| crystal | symmetry | case | theory | bond length C-Nb (at the defect) [Å] |
|---|---|---|---|---|
| monoclinic HfO₂ | P2₁/c, monoclinic | pair made of a C dopant on an O site and a Nb dopant on a Hf site, q = -1, 4-coordinate O site, point group C1 | PBEsol at r²SCAN's lattice | 1.931 |